Simulation summary

r2SCAN predicts that ZnIn₅Ga [C2/c] has a per-atom electron population of the occupied Ga(4s) states of 1.4, an occupied Ga 4s band center relative to the Fermi level of -5.47 eV, a per-atom electron population of the occupied Ga(4p) states of 2.1 and an occupied Ga 4p band center relative to the Fermi level of -3.31 eV. r2SCAN gives Ta₅Ga₂Ge [I4/mcm] a G of 120 GPa, an E-modulus of 302 GPa, a Poisson ratio of 0.26, a mass density of 14 g/cm3, an incompressibility K of 206 GPa and an elastic anisotropy (universal index) of 0.08. r2SCAN gives YMg₂Zn [F4̄3m] (remark: metallic, and in good metals electrons carry most of the heat) a ratio of bulk modulus to shear modulus of 1.57, a longitudinal wave velocity of 4.96 km s⁻¹, a shear sound velocity of 2.91 km s⁻¹, an average sound velocity of 3.23 km s⁻¹, a Debye temperature of 345 K and a κL,min of 0.77 W/(m K). r2SCAN predicts that HfTaCo [Fmmm] (remark: metallic, and in good metals electrons carry most of the heat) has a ratio of bulk modulus to shear modulus of 3.68, a longitudinal wave velocity of 4.22 km s⁻¹, a shear sound velocity of 1.89 km s⁻¹, an average sound velocity of 2.13 km s⁻¹, a Debye temperature of 250 K and a κL,min of 0.69 W/(m K). r2SCAN gives Sc₄GeC₂S [P6̄m2] a mean atoms-in-molecules (AIM) charge on Sc of 1.73 e, a mean atoms-in-molecules (AIM) charge on Ge of -1.16 e, a mean atoms-in-molecules (AIM) charge on C of -2.18 e and a mean atoms-in-molecules (AIM) charge on S of -1.38 e. r2SCAN gives CrPd₄ [I4/m] a per-atom electron population of the occupied Cr(3d) states of 4.8, an occupied Cr 3d band center relative to the Fermi level of -1.76 eV, a per-atom electron population of the occupied Pd(4d) states of 9.3 and an occupied Pd 4d band center relative to the Fermi level of -2.74 eV. r2SCAN gives La₃Pd₃Zn [Cmcm] a per-atom electron population of the occupied La(5d) states of 2.2, an occupied La 5d band center relative to the Fermi level of -2.06 eV, a per-atom electron population of the occupied La(4f) states of 0.2, an occupied La 4f band center relative to the Fermi level of -2.16 eV, a per-atom electron population of the occupied Pd(4d) states of 9.3 and an occupied Pd 4d band center relative to the Fermi level of -3.42 eV. r2SCAN gives Sr₃Mg₂Zn₂ [Pbcm] a computed Eg of 0.0 eV. r2SCAN+rVV10 predicts that Tm₅Sb₃ [P6₃/mcm] (remark: 4f moments left out) has a logarithmic derivative of the magnetic moment with respect to volume of 2.53 and an incompressibility K of 77.5 GPa. HSE06 predicts that MgZn₂Cl₆ [Ibam] has a computed lowest direct bandgap of 6.04 eV and a computed Eg^SOC of 6.00 eV. r2SCAN+U predicts that CuHg(SeO₃)₂ [P2₁/c] has a max. atomic-sphere spin moment ms of 0.71 μ_B and a stabilization energy of the best altermagnetic state over the best competing magnetic state of -3.1 meV per magnetic atom. r2SCAN+rVV10 predicts that Ge(IO₃)₄ [P1̄] has an effective hole mass 10° away from the [111̄] direction of 1.1 m_0, an effective hole mass 13° away from the [011] direction of 1.8 m_0 and a hole eff. mass (16° from a) of 5.5 m_0.